Within B2GP-PLYP-D3(BJ)//ωB97X-D3(BJ), gaseous NbF4(OtBu) (name: (tert-butoxo)tetrafluoroniobium) (remark: not checked against measurements) is found to have an adiabatic ionization potential (cation consists of loosely bound fragments) of 9.81 eV, an E(neutral) − E(anion) with both at the neutral equilibrium geometry of 0.38 eV, an adiabatic electron affinity (AEA) of 1.34 eV and a negative-ion vertical detachment energy of 2.01 eV. Ti on Zr's site in monoclinic ZrO2 (P21/c) (net spin 0 μB at charge 0 and 1 μB at charge -1) was studied in HISS (remark: such barriers missed their lab check, and real ones can be far lower), where its classical electron capture barrier at charge 0 from the configuration coordinate diagram equals 0.23 eV and its Marcus activation energy for electron capture by the defect in charge state 0 equals 0.25 eV. Within r2SCAN+rVV10, EtOH adsorbed on Cu(100), with half a layer of Cl in fourfold hollows (c(2×2)) (coverage 0.99 per nm², intact) (remark: not checked against measurements) is found to have an adsorbate binding energy Eb (more negative = stronger binding) of -0.29 eV. The etch step (*N)2(*NH)Si(OH) + H2O(g) + H2O(g) → (*N)2Si(OH)2···*NH2 + H2O(g) (H2O adding across the Si-N back bond (to *NH), with a second H2O as the proton's relay) on Si3N4 (amorphous, surface NH2: 4.3 nm⁻², surface NH: 4.3 nm⁻²) (at the Si that starts bonded to O at 1.64, N at 1.71, N at 1.79 and N at 1.86 Å, 1.16 nm² cell) was studied in r2SCAN+rVV10 (remark: its edge-sharing tetrahedra may be unusually reactive; one patch of a glass that a learned potential made; one site of one small amorphous model; other bonds change too; the surface is metastable, as it has a lower form), where its zero-point contribution to ΔE_rxn from separated reactants to separated products equals 0.12 eV. Within r2SCAN with a full core hole, an O atom (neighbours Ga at 1.87 Å (which has 4 O), Zn at 1.91 Å (3 O), In at 2.18 Å (5 O), In at 2.48 Å (6 O); 2.47 Å from the defect) at an O vacancy (charge +2; the missing O was bonded to 2 In, 1 Ga and 1 Zn; nearest metals In at 2.3 Å, In at 2.3 Å, Ga at 2.3 Å, Zn at 2.4 Å and Ga at 3.6 Å) in a-InGaZnO (In:Ga:Zn = 3:2:1) (remark: such values missed their lab check; a learned potential made the glass; includes a lasting rearrangement of the glass) is found to have an E_onset(with defect) − E_onset(without defect) for the same atom's O K-edge absorption of 0.12 eV and an O K-edge absorption centroid shift relative to the same atom without the defect of 0.00 eV. XeF2 adsorbed on aminated monoclinic HfO2(001), with 3.8 bridging NH2 and 3.8 bridging OH per nm² (coverage 0.95 per nm², reacted: split into Xe (unbound) and 2 × F (on Hf), 2 Xe-F bonds opened) was studied in HSE06-D3//r2SCAN+rVV10 (remark: not checked against measurements; the surface is metastable, as it has a lower form; other products may be lower), where its reactive adsorption energy from the gas (negative if exothermic) equals -3.43 eV. An O atom (in C6H18N3O3Zr; bonded to O and C; accepting an H bond from O) of the adsorbed product of the step O-Zr(NMe2)3* + O3 → O-Zr(NMe2)2(NMeCH2-OOOH)* (earlier: Zr(NMe2)4 binds at O-H and loses NMe2 as HNMe2) on α-cristobalite SiO2(101) with 4.9 single silanols per nm² (coverage 0.61 per nm²) was studied in r2SCAN+rVV10 (remark: the product may have lower forms), where its O-O bond distance equals 1.47 angstrom, its length of the O–C bond equals 1.49 angstrom, its d(H···A) of the H-bond accepted from O equals 1.70 angstrom and its vertical position with respect to the top non-H surface atom prior to adsorption equals 1.9 angstrom. Within RPBE//rev-vdW-DF2, *NH3 → *NH2 + *H on NH*-precovered Mo(321), 14.4 NH* nm⁻² (1.11 nm² cell) (remark: the search may have missed a lower arrangement of the layer) is found to have an ETS − EIS, with the adsorbed reactant as initial state of 0.61 eV, a reverse barrier referenced to the products adsorbed separately of 1.82 eV and a ΔEa,app (covered − clean), with gas-phase reference states of 0.49 eV.